First-principles data

DFT (r2SCAN) predicts that TiNbCP [P-3m1] has an unscreened Drude plasma energy of 2.83 eV, a minimum Drude plasma frequency over polarization directions of 2.77 eV, a position of the lowest plasmon resonance of 21.38 eV, an opaque-surface solar absorptance α_sol of 44 %, a daylight transmittance of a 10 nm film of 23 % and a width of the photon-energy range with hyperbolic dispersion of 0.00 eV. DFT (r2SCAN) gives Ga2CuSe4 [I-42m] an unscreened Drude plasma energy of 2.66 eV, a minimum Drude plasma frequency over polarization directions of 1.82 eV, a position of the lowest plasmon resonance of 1.28 eV, a width of the transparent window on the high-energy side of the plasmon of 0.00 eV, an opaque-surface solar absorptance α_sol of 72 % and a daylight transmittance of a 10 nm film of 84 %. DFT (r2SCAN) gives ZnIr2Ni [C2/m] an unscreened Drude plasma energy of 5.53 eV, a minimum Drude plasma frequency over polarization directions of 3.66 eV, a position of the lowest plasmon resonance of 16.06 eV, a −ε′/ε″ (633 nm) of 0.50, an opaque-surface solar absorptance α_sol of 31 % and a daylight transmittance of a 10 nm film of 19 %. DFT (r2SCAN) predicts that GaPt6Sr2Ge [C2/m] has an unscreened Drude plasma energy of 3.21 eV, a minimum Drude plasma frequency over polarization directions of 2.50 eV, an opaque-surface solar absorptance α_sol of 45 %, a daylight transmittance of a 10 nm film of 26 %, a width of the photon-energy range with hyperbolic dispersion of 0.00 eV and a mean ε2 over 800–2500 nm (interband only, no Drude term) of 29. DFT (r2SCAN) predicts that YPtAu2 [I4/mmm] has an unscreened Drude plasma energy of 5.06 eV, a minimum Drude plasma frequency over polarization directions of 4.87 eV, a position of the lowest plasmon resonance of 12.05 eV, an opaque-surface solar absorptance α_sol of 47 %, a daylight transmittance of a 10 nm film of 25 % and a width of the photon-energy range with hyperbolic dispersion of 0.00 eV. DFT (r2SCAN) predicts that RuCoMnV [F-43m] has an unscreened Drude plasma energy of 2.50 eV, a position of the lowest plasmon resonance of 9.86 eV, an opaque-surface solar absorptance α_sol of 37 %, a daylight transmittance of a 10 nm film of 7 % and a mean ε2 over 800–2500 nm (interband only, no Drude term) of 44. DFT (r2SCAN) predicts that Sc2CuGa3 [Fmmm] has an unscreened Drude plasma energy of 4.33 eV, a minimum Drude plasma frequency over polarization directions of 3.90 eV, a position of the lowest plasmon resonance of 14.34 eV, an opaque-surface solar absorptance α_sol of 46 %, a daylight transmittance of a 10 nm film of 32 % and a width of the photon-energy range with hyperbolic dispersion of 0.00 eV. DFT (r2SCAN) predicts that SnAgMg14 [P4/mmm] has an unscreened Drude plasma energy of 6.05 eV, a position of the lowest plasmon resonance of 11.18 eV, a −ε′/ε″ (633 nm) of 2.3, an opaque-surface solar absorptance α_sol of 13 %, a daylight transmittance of a 10 nm film of 22 % and a width of the photon-energy range with hyperbolic dispersion of 0.00 eV.